## the aqueous cleavage of the In-O bond of In(OH)2(H2O)-OZn(OH)(H2O)2 (a cluster model of an oxide of In, Ga, Zn or Sn, such as IGZO or ITO) by water, 3 further explicit waters, in pure water, hydrolysis
LC-ωPBE-D3(BJ)/SMD//B3LYP-D4 results
remark: this method missed its lab check; includes the metal's uptake of water; the metal may hold too few waters; forms with a further bridge, which can be much lower, were left out
Gibbs energy of the activated complex for indium–oxygen bond rupture minus that of the isolated reactants at 25 °C: 28.0 kJ/mol
Gibbs free energy change from the separated reactants to the product complex at 25 °C: 3.5 kJ/mol

## oxidation of SiH(SiH3)2-H at its Si-H bond by H2O2 with added HF in aqueous solution (cluster model of Si), 1 mol dm⁻³ preassociated etchant, 3 further water molecules treated explicitly, oxidation in one elementary step
ωB97M-V/SMD//B3LYP-D4 results
remark: this method missed its lab check
ΔG(separated reactants → TS) at 25 °C with Si–O/H–O forming, Si–H/O–O breaking and 4 H transferring: 145.7 kJ/mol

## neutral Y–O bond hydrolysis in Y(OH)F(H2O)–OY(OH)2(H2O) (Y2O3 cluster model) in water, +3 explicit H2O, pure H2O, hydrolysis
PBE0-D3(BJ)/SMD//B3LYP-D4 results
remark: this method missed its lab check; includes the metal's uptake of water; the metal may hold too few waters; forms with a further bridge, which can be much lower, were left out
Gibbs energy of the activated complex for yttrium–oxygen bond rupture minus that of the isolated reactants at 25 °C: -28.3 kJ/mol
Gibbs free energy change from the separated reactants to the product complex at 25 °C: -43.2 kJ/mol

## aqueous oxidation of the Ge-Ge bond of GeH3-GeH3 (a cluster model of germanium) by H2O2 with HF, 1 mol dm⁻³ preassociated etchant, 3 further water molecules treated explicitly, oxidation in one elementary step
ωB97M-V/C-PCM//B3LYP-D4 results
remark: this method missed its lab check; probably too high, as this functional overestimates saddles with a long O-O bond
Gibbs free energy of activation from the separated reactants, 2 × Ge–O formed, Ge–Ge and O–O broken, H transferred, T = 25 °C: 172.3 kJ/mol